Computed values

Q: What does PBEsol give for cubic PTO [Pm-3m, no. 221]?
A: The wavenumber of the lowest-lying optical phonon at the Brillouin zone centre (negative if imaginary) is -153.3 1/cm, the average ε∞ is 8.598, the directionally averaged long-wavelength refractive index is 2.932 and the birefringence Δn (ne − no) is 0.000.
Experiment gives PbTiO3 (P4mm) an electronic permittivity of 7 (300 K) and a refractive index of 2.668 (ceramic, at 633 nm).

Q: What does SevenNet-l3i5+D3(BJ) (machine-learned potential) give for TiSnSSe3 [P3m1, no. 156]?
A: The wavenumber of the lowest-lying optical phonon at the Brillouin zone centre (negative if imaginary) is 26.77 1/cm.

Q: What does PET-OMat-S (machine-learned potential) give for TiWO5 [Amm2, no. 38]?
A: The wavenumber of the lowest-lying optical phonon at the Brillouin zone centre (negative if imaginary) is -364.4 1/cm.

Q: What does SevenNet-l3i5 (machine-learned potential) give for Fe7Ru [Im-3m, no. 229]?
A: The wavenumber of the lowest-lying optical phonon at the Brillouin zone centre (negative if imaginary) is 19.84 1/cm.

Task: estimate the PBEsol result for Nb2C [P-3m1] (+1% biaxial strain in the (0001) plane, other dimensions held).
Answer: wavenumber of the lowest-lying optical phonon at the Brillouin zone centre (negative if imaginary) 152.0 1/cm

Task: estimate the PBE+D3(BJ) result for Ga4SeS3 [P3m1] (-1.6% biaxial strain in the (0001) plane).
Answer: wavenumber of the lowest-lying optical phonon at the Brillouin zone centre (negative if imaginary) 19.26 1/cm, average ε∞ 6.853 and directionally averaged long-wavelength refractive index 2.618

Q: What does PET-OMAD-S+D3(BJ) (machine-learned potential) give for a 2D slab of zirconium disulfide (uniaxial strain of -0.75% parallel to the shortest primitive vector)?
A: The wavenumber of the lowest-lying optical phonon at the Brillouin zone centre (negative if imaginary) is 154.5 1/cm.

Task: estimate the r2SCAN+D3(BJ)-ATM result for InAl2P2As [P3m1, no. 156].
Answer: wavenumber of the lowest-lying optical phonon at the Brillouin zone centre (negative if imaginary) 58.51 1/cm

Q: What does MACE-MPA-0+D3(BJ) (machine-learned potential) give for MgZn3S4 [P3m1] (+2% biaxial strain in the (0001) plane)?
A: The wavenumber of the lowest-lying optical phonon at the Brillouin zone centre (negative if imaginary) is 51.54 1/cm.

Task: estimate the PBE result for InGaP2 [P3m1, no. 156] ((0001)-plane biaxial strain: +1.6%).
Answer: wavenumber of the lowest-lying optical phonon at the Brillouin zone centre (negative if imaginary) 61.46 1/cm

Task: estimate the rigid-ion Morse (force field) result for zirconium dioxide [P4_2/nmc, no. 137] (uniaxial [110] strain of +1%) (remark: doubtful).
Answer: wavenumber of the lowest-lying optical phonon at the Brillouin zone centre (negative if imaginary) 204.0 1/cm

Task: estimate the PET-OMAD-S (machine-learned potential) result for Lu2ScMg9 [P-3m1, no. 164].
Answer: wavenumber of the lowest-lying optical phonon at the Brillouin zone centre (negative if imaginary) 40.88 1/cm

Q: What does EAM (force field) give for TiTaCo2 [P4/mmm, no. 123]?
A: The wavenumber of the lowest-lying optical phonon at the Brillouin zone centre (negative if imaginary) is 138.8 1/cm.

Task: estimate the AM05 result for Zr3Ag [Pm-3m] (-1.5% biaxial strain in the (001) plane, other dimensions held).
Answer: wavenumber of the lowest-lying optical phonon at the Brillouin zone centre (negative if imaginary) 120.3 1/cm

Q: What does r2SCAN give for Al2MoO6 [P42/mnm]?
A: The wavenumber of the lowest-lying optical phonon at the Brillouin zone centre (negative if imaginary) is 89.86 1/cm.

Q: What does PET-OMAD-S (machine-learned potential) give for PtIn2 [Fm-3m, no. 225]?
A: The wavenumber of the lowest-lying optical phonon at the Brillouin zone centre (negative if imaginary) is 134.9 1/cm.